gas-phase dissociative ionization e⁻ + IrCp(chd) → Ir(chd)⁺ + Cp + 2 e⁻, chd: 1,3-cyclohexadiene; B2GP-PLYP-D3(BJ)//ωB97X-D3(BJ) (remark: not checked against measurements); thermochemical threshold energy at 0 K 11.68 eV
dissociative ionization of gas-phase SnF2Br2 by electron impact to give SnFBr2⁺ + F + 2e⁻; PBE0-D3(BJ)//ωB97X-D3(BJ) (remark: not checked against measurements); thermochemical threshold energy at 0 K 13.08 eV
dissociative electron attachment to gas-phase SnF(NH2)2 forming NH2⁻ and SnF(NH2); PBE0-D3(BJ)//ωB97X-D3(BJ) (remark: not checked against measurements); thermochemical threshold energy at 0 K 0.63 eV
the gas-phase dissociative ionization e⁻ + PHCl → PH⁺ + Cl + 2 e⁻; ωB97M-V//ωB97X-D3(BJ) (remark: not checked against measurements); thermochemical threshold energy at 0 K 13.37 eV
gas-phase electron-impact dissociative ionization ZrF2(OH)2 + e⁻ → OH⁺ + ZrF2(OH) + 2e⁻; ωB97M-V//ωB97X-D3(BJ) (remark: not checked against measurements); thermochemical threshold energy at 0 K 18.46 eV
reaction HfCl3(OSiH3)(g) + e⁻ → HfCl2(OSiH3)(g) + Cl⁻(g); B2GP-PLYP-D3(BJ)//ωB97X-D3(BJ) (remark: not checked against measurements); thermochemical threshold energy at 0 K 1.81 eV
the gas-phase dissociative ionization e⁻ + SiCl3(NHMe) → SiCl2(NHMe) + Cl⁺ + 2 e⁻; r2SCAN-D4//ωB97X-D3(BJ) (remark: not checked against measurements); thermochemical threshold energy at 0 K 17.64 eV
the gas-phase dissociative ionization e⁻ + SnF4(SMe2) → SnF4 + Me2S⁺ + 2 e⁻; r2SCAN-D4//ωB97X-D3(BJ) (remark: not checked against measurements); thermochemical threshold energy at 0 K 9.48 eV
ion-pair dissociation of gaseous YH into Y⁺ and H⁻ by electron impact; r2SCAN-D4//ωB97X-D3(BJ) (remark: not checked against measurements; a ground state's spin is unsure); thermochemical threshold energy at 0 K 7.99 eV
dissociative ionization of gas-phase NbOCl by electron impact to give NbCl⁺ + O + 2e⁻; PBE0-D3(BJ)//ωB97X-D3(BJ) (remark: not checked against measurements); thermochemical threshold energy at 0 K 14.54 eV
gas-phase dissociative electron attachment e⁻ + GaH2(OiPr) → GaH(OiPr) + H⁻; r2SCAN-D4//ωB97X-D3(BJ) (remark: not checked against measurements); thermochemical threshold energy at 0 K 2.56 eV
gas-phase ion-pair formation e⁻ + Mo(NCMe)2 → Mo(NCMe)⁻ + MeCN⁺ + e⁻, NCMe: acetonitrile; ωB97M-V//ωB97X-D3(BJ) (remark: not checked against measurements; a ground state's spin is unsure); thermochemical threshold energy at 0 K 11.71 eV